Within ωB97X-D3(BJ), gaseous Nb(NtBu)H⁻ (quartet, anion of: (tert-butylimido)hydridoniobium) (remark: a ground state's spin is unsure) is found to have a Hirshfeld charge on the Nb atom of -0.10 e, a Hirshfeld charge on the tert-butylimido ligand of -0.60 e, a Hirshfeld charge on the lone H on the central Nb of -0.31 e, a Hirshfeld spin population on the Nb atom of 2.95, a Hirshfeld spin population on the tert-butylimido ligand of 0.01 and a Hirshfeld spin population on the lone H on the central Nb of 0.04.
gaseous NbOBr⁻ (quartet, anion of: bromooxoniobium) was studied in ωB97X-D3(BJ), where its Hirshfeld charge on the Nb atom equals -0.01 e, its Hirshfeld charge on the O atom equals -0.54 e, its Hirshfeld charge on the Br atom equals -0.45 e, its Hirshfeld spin population on the Nb atom equals 2.94, its Hirshfeld spin population on the O atom equals -0.01 and its Hirshfeld spin population on the Br atom equals 0.07.
gaseous Nb(NMe2)2 (name: bis(dimethylamido)niobium) was studied in ωB97X-D3(BJ), where its Hirshfeld charge on the Nb atom equals 0.32 e, its Hirshfeld charge on each dimethylamido ligand equals -0.16 e, its Hirshfeld spin population on the Nb atom equals 2.79 and its Hirshfeld spin population on each dimethylamido ligand equals 0.11.
gaseous NbCl5(CO)⁻ (doublet, anion of: carbonylpentachloroniobium) was studied in ωB97X-D3(BJ), where its Hirshfeld charge on the Nb atom equals 0.53 e, its least positive Hirshfeld charge on one Cl atom equals -0.36 e, its most positive Hirshfeld charge on one Cl atom equals -0.27 e, its Hirshfeld charge on the carbonyl ligand equals 0.02 e, its Hirshfeld spin population on the Nb atom equals 0.73 and its lowest Hirshfeld spin population on one Cl atom equals 0.00.
gaseous Nb(OMe)⁻ (quartet, anion of: methoxoniobium) was studied in ωB97X-D3(BJ), where its Hirshfeld charge on the Nb atom equals -0.60 e, its Hirshfeld charge on the methoxo ligand equals -0.40 e, its Hirshfeld spin population on the Nb atom equals 2.92 and its Hirshfeld spin population on the methoxo ligand equals 0.07.